Computed values

Compound	System	Functional	Remark	Result
single-layer PtS2 stacked on polar single-layer Ga2Te3 with the α-In2Se3 structure	2×2 on √3×√3 cells, rotated by 30°, the polar layer strained to fit, the polar layer's dipole away from PtS2, which lies on its sixfold side	rev-vdW-DF2	not checked against measurements; rough, as the gap is nearly or fully closed	absolute VBM position (referenced to the vacuum above) -5.470 eV; CBM energy referenced to the top-surface vacuum level -5.384 eV
vertically stacked bilayer of SnSSe over SnSe2 (SnSSe ordered S-Sn-Se from below) in AbC AbC stacking	sites lettered from the bottom, anions in capitals, strained to a common lattice	rev-vdW-DF2	not checked against measurements	absolute VBM position (referenced to the vacuum above) -5.901 eV; CBM energy referenced to the top-surface vacuum level -5.402 eV
antiparallel ZnI2 bilayer built from CdI2-type layers, AbC AcB stacked	sites lettered from the bottom, anions in capitals	HSE06 on r2SCAN+rVV10 geometries	not checked against measurements	valence band maximum at 0.22 of the way from Γ to M relative to the upper vacuum level -6.653 eV; contribution of layer 1 from the bottom to the valence band maximum 54 %; contribution of layer 2 from the bottom to the valence band maximum 46 %; conduction band minimum at M relative to the top vacuum level -3.786 eV; projected weight of the lowest-energy conduction band state on layer 1 from the bottom 42 %; projected weight of the lowest-energy conduction band state on layer 2 from the bottom 58 %
AgBiP2S6 (monolayer, CuInP2S6-type)	relaxed from a polar start, dipole pointing up	DFT-r2SCAN	not checked against measurements; it has no polar well	absolute VBM position (referenced to the vacuum above) -6.317 eV; CBM energy referenced to the top-surface vacuum level -4.080 eV
a bilayer of GaSe-type In2SSe (S-In-In-Se from the bottom) in AbbA CaaC stacking	sites lettered from the bottom, anions in capitals	rev-vdW-DF2 with spin-orbit coupling	not checked against measurements	valence band edge vs. the vacuum level above the top surface (at 0.19 of the way along Γ→K) -5.845 eV; contribution of layer 1 from the bottom to the valence band maximum 60 %; contribution of layer 2 from the bottom to the valence band maximum 40 %; zone-center conduction-band minimum (CBM) measured from the upper-surface vacuum level -4.785 eV; projected weight of the lowest-energy conduction band state on layer 1 from the bottom 38 %; projected weight of the lowest-energy conduction band state on layer 2 from the bottom 62 %
a bilayer of BiTeI (I-Bi-Te from the bottom) on BiTeI (Te-Bi-I from the bottom) in AbC AbC stacking	sites lettered from the bottom, anions in capitals	HSE06 on r2SCAN+rVV10 geometries	not checked against measurements	valence band edge vs. the vacuum level above the top surface (at 0.24 of the way along Γ→K) -5.943 eV; contribution of layer 1 from the bottom to the valence band maximum 50 %; contribution of layer 2 from the bottom to the valence band maximum 50 %; zone-center conduction-band minimum (CBM) measured from the upper-surface vacuum level -3.959 eV; projected weight of the lowest-energy conduction band state on layer 1 from the bottom 50 %; projected weight of the lowest-energy conduction band state on layer 2 from the bottom 50 %
6L MoS2 (AbA/BcB/CaC/AbA/CaC/AbA)	sites lettered from the bottom, anions in capitals	r2SCAN+rVV10	not checked against measurements	absolute Γ-point VBM position (referenced to the vacuum above) -5.542 eV; contribution of layer 1 from the bottom to the valence band maximum 1 %; contribution of layer 2 from the bottom to the valence band maximum 7 %; contribution of layer 3 from the bottom to the valence band maximum 24 %; contribution of layer 4 from the bottom to the valence band maximum 40 %; contribution of layer 5 from the bottom to the valence band maximum 24 %
parallel bilayer of Sb2Te3 in AbCaB CaBcA stacking	sites lettered from the bottom, anions in capitals	rev-vdW-DF2 with spin-orbit coupling	not checked against measurements; rough, as the gap is nearly or fully closed	valence band maximum at 0.05 of the way from Γ to M relative to the upper vacuum level -4.871 eV; contribution of layer 1 from the bottom to the valence band maximum 50 %; contribution of layer 2 from the bottom to the valence band maximum 50 %; zone-center conduction-band minimum (CBM) measured from the upper-surface vacuum level -4.754 eV; projected weight of the lowest-energy conduction band state on layer 1 from the bottom 50 %; projected weight of the lowest-energy conduction band state on layer 2 from the bottom 50 %
a bilayer of α-In2Se3-type In2S3 (fourfold side up) on α-In2Se3-type In2S3 (fourfold side down) in AbBcA BaCcB stacking	under a vertical pressure of 2 GPa, sites lettered from the bottom, anions in capitals	rev-vdW-DF2	not checked against measurements; a layer's own planes slip at some shifts, so it may keep its form only by symmetry	absolute VBM position (referenced to the vacuum above) -5.431 eV; CBM energy referenced to the top-surface vacuum level -4.722 eV
vertically stacked bilayer of ZrSSe over SnS2 (ZrSSe ordered S-Zr-Se from below) in AbC AbC stacking	sites lettered from the bottom, anions in capitals, strained to a common lattice	rev-vdW-DF2 with spin-orbit coupling	not checked against measurements	absolute Γ-point VBM position (referenced to the vacuum above) -5.859 eV; contribution of layer 1 from the bottom to the valence band maximum 0.00 %; contribution of layer 2 from the bottom to the valence band maximum 100 %; conduction band minimum at M relative to the top vacuum level -5.542 eV; projected weight of the lowest-energy conduction band state on layer 1 from the bottom 48 %; projected weight of the lowest-energy conduction band state on layer 2 from the bottom 52 %
a bilayer of boron phosphide on WSSe (S-W-Se from the bottom) in AbA Ba stacking	sites lettered from the bottom, anions in capitals, strained to a common lattice	rev-vdW-DF2 with spin-orbit coupling	not checked against measurements	E_VBM(K) − E_vac (top side) -5.001 eV; contribution of layer 1 from the bottom to the valence band maximum 100 %; contribution of layer 2 from the bottom to the valence band maximum 0.00 %; CBM at K vs. vacuum (top surface) -4.388 eV; projected weight of the lowest-energy conduction band state on layer 1 from the bottom 7 %; projected weight of the lowest-energy conduction band state on layer 2 from the bottom 93 %
bilayer of GaSe-type GaInTe2 (Te-In-Ga-Te from the bottom) on GaSe-type GaInTe2 (Te-Ga-In-Te from the bottom) in AbbA BaaB stacking	sites lettered from the bottom, anions in capitals	r2SCAN+rVV10	not checked against measurements	valence band edge vs. the vacuum level above the top surface (at 0.15 of the way along Γ→K) -5.204 eV; contribution of layer 1 from the bottom to the valence band maximum 50 %; contribution of layer 2 from the bottom to the valence band maximum 50 %; conduction band minimum at M relative to the top vacuum level -3.978 eV; projected weight of the lowest-energy conduction band state on layer 1 from the bottom 50 %; projected weight of the lowest-energy conduction band state on layer 2 from the bottom 50 %